DFT results

compound, space group, case, measured, theory, electron affinity [eV]
rutile SnO2, P42/mnm, "(100) surface, 9.7 Å film", SnO2 (P42/mnm): electron affinity 4.9 eV, revPBE+D3(BJ), 6.41
zincite (zinc(II) oxide), -, "(10-10) facet, 11.4 Å thick layer", "electron affinity 4.6 eV (single crystal, (10-10) face, sputtered and annealed, extrapolated to time zero after annealing, ARUPS)", PBE0@PBE, 4.55
(11-20) GaScN2 surface, P3m1, 10.2 Å thick layer, -, HSE06, 2.09
SnMgI4Br2, -, 2D slab, -, PBE, 5.31